DFT results

Task: estimate the PBEsol result for Cs2SnGeI6 (R3m) (+2% [11-20] uniaxial strain, lateral dimensions fixed).
Answer: energy relative to the unstrained cell 1.496 meV/atom and uniaxial stress, positive in tension 0.554 GPa

Q: What does r²SCAN+rVV10 give for MgZn2Cl6 (C2/m) (-2.25% (001) biaxial strain, out-of-plane dimension fixed)?
A: The energy relative to the unstrained cell is 5.632 meV/atom and the mean in-plane stress, positive in tension is -1.996 GPa.

Q: What does MACE-MPA-0 (machine-learned potential) give for NdPd2Sn2 (I4/mmm) (-1% uniaxial strain along [100])?
A: The energy relative to the unstrained cell is 0.244 meV/atom and the uniaxial stress, positive in tension is -0.314 GPa.

Q: What does TM give for CuBC4N4 (copper(I) tetracyanoborate) (P-43m) (+2% (110) biaxial strain)?
A: The energy relative to the unstrained cell is 1.438 meV/atom and the mean in-plane stress, positive in tension is 0.864 GPa.

Q: What does PET-OMat-S+D3(BJ) (machine-learned potential) give for Sn3GeO8 (Pmmm) (+1% (010) biaxial strain, out-of-plane dimension fixed)?
A: The energy relative to the unstrained cell is 3.606 meV/atom and the mean in-plane stress, positive in tension is 4.782 GPa.

Task: estimate the OFR2 result for LiMoPO (Pmma) (-2.4% (100) biaxial strain).
Answer: energy relative to the unstrained cell 8.536 meV/atom and mean in-plane stress, positive in tension -4.779 GPa

Task: estimate the MACE-MPA-0 (machine-learned potential) result for Cr3Re4 (I4/mmm) (+2.25% shear strain between [100] and [001]).
Answer: energy relative to the unstrained cell 2.491 meV/atom and shear stress 2.626 GPa

Task: estimate the PET-MAD-S 1.6 (machine-learned potential) result for TiTaCu5Pt (Pmm2) (-3.6% (001) biaxial strain, out-of-plane dimension fixed).
Answer: energy relative to the unstrained cell 44.70 meV/atom and mean in-plane stress, positive in tension -16.12 GPa

Q: What does MACE-MPA-0 (machine-learned potential) give for BaCdTiSe4 (P21/m) (+2% biaxial strain in the (100) plane, other dimensions held) (remark: doubtful: it relaxed to a cell whose proportions differ from the given one's by over 8%)?
A: The energy relative to the unstrained cell is 1.651 meV/atom and the mean in-plane stress, positive in tension is 0.372 GPa.

Task: estimate the PET-MAD-S 1.6 (machine-learned potential) result for GaBP2 (P3m1) (-0.8% (11-20) biaxial strain).
Answer: energy relative to the unstrained cell 1.742 meV/atom and mean in-plane stress, positive in tension -2.282 GPa

Q: What does rigid-ion Morse (force field) give for BaAl2ZrO6 (P2_1/c) (+2.4% (001) biaxial strain)?
A: The energy relative to the unstrained cell is 7.678 meV/atom and the mean in-plane stress, positive in tension is 3.823 GPa.

Q: What does MACE-MPA-0 (machine-learned potential) give for In3Al3P5Sb (P3m1) (-3% (10-10) biaxial strain)?
A: The energy relative to the unstrained cell is 17.54 meV/atom and the mean in-plane stress, positive in tension is -3.836 GPa.

Q: What does PET-OMat-S (machine-learned potential) give for Fe3Si2 (R-3m) (-1.5% (0001) biaxial strain)?
A: The energy relative to the unstrained cell is 7.989 meV/atom and the mean in-plane stress, positive in tension is -7.072 GPa.

Q: What does r2SCAN give for hexagonal delafossite ScCuO2 (-0.75% [0001] uniaxial strain)?
A: The energy relative to the unstrained cell is 0.782 meV/atom and the uniaxial stress, positive in tension is -2.433 GPa.

Task: estimate the PET-OMat-S (machine-learned potential) result for dreyerite (bismuth vanadium tetraoxide) (-1.2% (001) biaxial strain).
Answer: energy relative to the unstrained cell 2.487 meV/atom and mean in-plane stress, positive in tension -2.294 GPa

Q: What does r²SCAN+D3(BJ) give for C4H12Br6O4Ta2 (P-1) (-1.5% biaxial strain in the (001) plane)?
A: The energy relative to the unstrained cell is 0.572 meV/atom and the mean in-plane stress, positive in tension is -0.449 GPa.